DFT results

Formula & Space group & Case & Theory & Remark & Defect concentration for a 10% reduction in lattice thermal conductivity at room temperature [cm^-3] & Defect concentration for a 50% reduction in lattice thermal conductivity at room temperature [cm^-3] \\
\hline
4H-SiC & P6$_3$mc & Si-site Nb, 4H polytype, quasicubic silicon site, +1 charge state, without phonon-electron scattering, orientational average & HSE06 (partly with r2SCAN force constants) + T-matrix and Boltzmann transport & the same calculation in r2SCAN missed its lab check on dopants that give free carriers; the defect's scattering is probably a little low; from a small supercell, whose images affect the defect strongly & 1.5e+18 & 4.4e+19 \\
zinc-blende GaAs & F$\bar{4}$3m & Ga-site Mn, -1 charge state with 5 unpaired e⁻, excluding scattering by free carriers & PBEsol (partly with r2SCAN force constants) + T-matrix and Boltzmann transport & the same calculation in r2SCAN missed its lab check on dopants that give free carriers; the defect's scattering is probably a little low; leaves out scattering by the defect's spin or reorientation & 2e+19 & 4e+20 \\
alpha-Al2O3 & R-3c & F on O's site, charge -1, F relaxed off the site, like an interstitial beside a vacancy, no free-carrier scattering, averaged over directions & PBEsol (partly with r2SCAN force constants) + T-matrix and Boltzmann transport & the same calculation in r2SCAN missed its lab check on dopants that give free carriers; the defect's scattering is probably a little low & 1.8e+19 & 2.5e+20 \\
C & Fd$\bar{3}$m & substitutional Ni impurity, q = +1, 1 unpaired spin, without phonon-carrier scattering & r2SCAN + T-matrix and Boltzmann transport & this method missed its lab check on dopants that give free carriers; leaves out scattering by the defect's spin or reorientation; rough, as its spin state depends on the k-points; rough, as a distortion around the defect is nearly unstable & 4.5e+17 & 9.9e+18 \\